First-principles data

ωB97X-D3(BJ) run on gaseous PFBr⁻, singlet, anion of: bromofluorophosphorus finished: zero-point energy = 0.077 eV
optB88-vdW//r2SCAN+rVV10 run on fluorine-functionalized amorphous HfO2 at a coverage of 6.7 F/nm², reaction aniline → NHPh* + H* (by N-H scission), A = 1.19 nm² per cell (remark: not checked against measurements; one patch of a glass that a learned potential made; the slab has a lower form) finished: reaction energy (from the separated reactants to the adsorbed products) = -0.36 eV
HISS run on monoclinic IGZO (InGaZnO4) in #10, nearest-neighbor v_O–N_O pair, ordered-cation model, one O site coordinated by 2 Ga and 2 Zn at 2.03 Å on average, another O site by 3 In and 1 Zn at 2.12 Å on average, total magnetization 0 μB (q = +3) and 1 μB (q = +2) (remark: one charge is never the lowest (negative U); a lower electronic state was found; the pair isn't bound at some charges; one vibration describes it poorly; such barriers missed their lab check, and real ones can be far lower) finished: classical capture barrier from the configuration-coordinate curves (hole capture at charge +2) = 0.96 eV
optB88-vdW//rev-vdW-DF2 run on CCHCHC on O-precovered Ru(0001) (9.8 O/nm²), in-plane cell area 1.02 nm² (remark: the same calculation in rev-vdW-DF2 missed its lab check on clean surfaces) finished: formation energy (against CH4(g) and H2(g)) = 5.00 eV, change in adsorption energy from the clean surface (positive if weaker) = 1.45 eV
rev-vdW-DF2 run on wurtzite copper hydride finished: highest phonon frequency, without LO-TO splitting = 1167 cm-1, zero-point energy = 0.109 eV/atom, vibrational entropy at 298 K per mole of formula units = 48.8 J/(mol K)
optB88-vdW//r2SCAN+rVV10 run on bare Cu(111) surface, reaction C6H13S* + H2O → HexSH + OH* at a full inhibitor layer of hexanethiol (bound by HexSH → C6H13S* + ½ H2; 6.1 per nm²), A = 1.48 nm² per cell (remark: r2SCAN+rVV10 missed its lab check on layers' densities and losses; a higher saddle may lie on the way) finished: transition-state energy (relative to the separated reactants) = 1.15 eV, largest barrier from a minimum on the path itself = 0.76 eV
HSE06 (partly with r2SCAN force constants) + T-matrix and Boltzmann transport run on cubic carbon (C) in #227, Sc_C, charge +1, defect conc. 1E20 cm-3, w/o free-carrier scattering (remark: the same calculation in r2SCAN missed its lab check on dopants that give free carriers; rough, as its electronic state depends on the k-points) finished: mean phonon-defect scattering rate from the force-constant change alone (4 THz) = 0.91 ns⁻¹, mean phonon-defect scattering rate from the force-constant change alone (6 THz) = 7.9 ns⁻¹, mean phonon-defect scattering rate from the force-constant change alone (8 THz) = 60 ns⁻¹, mean phonon-defect scattering rate from the force-constant change alone (12 THz) = 170 ns⁻¹, mean phonon-defect scattering rate from the force-constant change alone (16 THz) = 200 ns⁻¹, mean phonon-defect scattering rate from the force-constant change alone (24 THz) = 140 ns⁻¹
optB88-vdW//r2SCAN+rVV10 run on bare TiN(100) surface, MoO2Cl2 adsorbed on a full inhibitor layer of 3-hexyne (bound by hexyne → C6H9* + ½ H2; 2.8 per nm²), A = 1.78 nm² per cell (remark: not checked against measurements; its electronic state is in doubt) finished: molecular adsorption energy (negative if bound) = -2.97 eV
optB88-vdW//rev-vdW-DF2 run on NiCl* → Ni* + Cl* on the Al,Ni-terminated (110) face of NiAl (remark: this method puts whole depositions too far uphill) finished: reaction energy (each species adsorbed separately) = 0.42 eV
r2SCAN+rVV10 run on hydroxylated tetragonal SrTiO3(001), SrO-ended, with 3.3 OH that bridge two Sr and 3.3 lattice OH per nm², etch step *Sr + *OH + HBr(g) → *Sr-Br + H2O(g) (HBr turning OH into H2O, with its Br going to Sr), surface area of 1.21 nm² per cell (remark: the surface is metastable, as it has a lower form) finished: length of the new Sr-Br bond in the product = 3.18 Å
DFT-HSE06 run on oxygen vacancy with incorporated nitrogen near the interface between amorphous Al2O3 and the amorphous InGa3Zn2O8 beneath it, within non-crystalline InGa3Zn2O8, 0.3 Å from interface no. 1 (remark: one site in one model; a metastable level; the glass itself may hold the carrier; includes a wider rearrangement of the stack; this method missed its lab check) finished: transition level above valence band of amorphous InGa3Zn2O8 (+2/+1) = 2.43 eV
rev-vdW-DF2 run on OH adsorbed on bare TiSi2(001), Strukturbericht type C54, non-dissociative adsorption, θ = 0.64 nm⁻² (remark: not checked against measurements; the thin slab distorts; the surface is metastable, as it has a lower form) finished: adsorption energy (negative if bound) = -4.48 eV
r2SCAN with HSE06 band edges run on diamond cubic silicon, Fe_Si, chemical potentials referenced to the elemental phases (remark: not checked against measurements) finished: formation energy with Fermi level in mid gap = 2.59 eV, most stable charge with Fermi level in mid gap = 0.00 e
ωB97X-D3(BJ) run on gaseous MoOClI, name: chloroiodooxomolybdenum finished: harmonic wavenumber (mode 1 of 6 in ascending order) = 80 cm-1, harmonic wavenumber (mode 2 of 6 in ascending order) = 102 cm-1, harmonic wavenumber (mode 3 of 6 in ascending order) = 176 cm-1, harmonic wavenumber (mode 4 of 6 in ascending order) = 267 cm-1, harmonic wavenumber (mode 5 of 6 in ascending order) = 428 cm-1, harmonic wavenumber (mode 6 of 6 in ascending order) = 1111 cm-1
rev-vdW-DF2 run on Al(CH3)2ClF adsorbed on Al-terminated γ-TiAl(110) finished: net Bader charge on the adsorbate = -0.99 e, work function change on adsorption (one adsorbate per 1.37 nm²) = 0.26 eV, highest harmonic wavenumber of the adsorbate = 3005 cm-1
transition-state theory on optB88-vdW//r2SCAN+rVV10 run on amorphous Ta2O5 with 4.7 OH/nm², reaction [C2H3O2]* + Ru(tmm)(CO)3 → [C2H3O2]Ru(tmm)(CO)2* + CO (Ru(tmm)(CO)3 = tricarbonyl(trimethylenemethane)ruthenium) at a full inhibitor layer of acetic acid (bound by AcOH + OH* → C2H3O2* + H2O; 3.9 per nm²), 1.27 nm² supercell, gas pressure 10 Pa (remark: not checked against measurements; from a constrained structure, not a true saddle; one patch of a glass that a learned potential made; the slab has a lower form; with estimated vibrations) finished: log10 of the net rate per site in s⁻¹, ignoring competing reactions (150 °C) = -11.3, log10 of the net rate per site in s⁻¹, ignoring competing reactions (250 °C) = -9.3, log10 of the net rate per site in s⁻¹, ignoring competing reactions (350 °C) = -7.8
r2SCAN-D4//ωB97X-D3(BJ) run on the gas-phase dissociative electron attachment e⁻ + Ru(acac) → Ru + acac⁻, acac: acetylacetonato (remark: not checked against measurements; a ground state's spin is unsure; an atom's spin-orbit lowering may be too small) finished: thermochemical threshold energy at 0 K = 0.70 eV
rev-vdW-DF2 run on SiH3N(CH3)2 adsorbed on Si-terminated ZrSi2(021) (axes c < a < b) (remark: this method missed its lab check) finished: adsorption energy (negative if bound) = -1.17 eV, formation energy (against CH4(g), NH3(g), SiH4(g) and H2(g)) = 0.45 eV
r2SCAN + SOC run on cubic AuIn2 in #225 (remark: not checked against measurements) finished: electron-phonon coupling constant λ = 0.407, transport electron-phonon coupling constant λ_tr = 0.381, logarithmic average phonon energy ω_log = 8.36 meV
transition-state theory on r2SCAN+rVV10 run on F-covered Ir(111) (1.0 F atoms per nm² on the terrace), etch step *IrF + *F → IrF2(g) (the Ir is an adatom, and takes F from the terrace), surface area of 1.02 nm² per cell (remark: not checked against measurements; a structure isn't fully relaxed; the products lie above the transition state) finished: log10 of the rate constant of crossing the barrier in s⁻¹ (25 °C) = 3.5, log10 of the rate constant of crossing the barrier in s⁻¹ (250 °C) = 7.4, log10 of the rate constant of crossing the barrier in s⁻¹ (600 °C) = 9.5
r2SCAN + Boltzmann transport with a constant relaxation time run on orthorhombic HfRhSi in #62, geometry optimized at the r²SCAN level, axis convention b < a < c (remark: this method missed its lab check on Hall coefficients for a constant mean free path; a component's sign depends on the scattering that is assumed) finished: ordinary weak-field Hall coefficient at 295 K (negative if electron-like) (field along a) = 0.151 ×10⁻¹⁰ m³/C, ordinary weak-field Hall coefficient at 295 K (negative if electron-like) (field along b) = 2.93 ×10⁻¹⁰ m³/C, ordinary weak-field Hall coefficient at 295 K (negative if electron-like) (field along c) = 1.14 ×10⁻¹⁰ m³/C, ordinary weak-field Hall coefficient at 295 K (negative if electron-like) (averaged over directions) = 1.41 ×10⁻¹⁰ m³/C
DFT-r2SCAN run on the Σ3 (111)[1-10] symmetric tilt grain boundary in bcc Fe (remark: not checked against measurements; r2SCAN probably overstates its magnetism; a lower structure may exist) finished: work of separation to the crystal's plain, relaxed faces = 4.14 J/m²
r2SCAN+rVV10 run on HfCp(NMe2)3 adsorbed on bare Ta(110), non-dissociative adsorption, θ = 0.81 nm⁻² (remark: this method missed its lab check) finished: adsorption energy (negative if bound) = -3.20 eV
DFT (LDA) run on polar o-ZrO2 with 12.5% of the cations replaced by Sn, cell and ions relaxed to zero stress, single Zr28Sn4O64 SQS cell (remark: not checked against measurements) finished: lattice constant a = 5.222 Å, lattice constant b = 5.012 Å, lattice constant c = 5.035 Å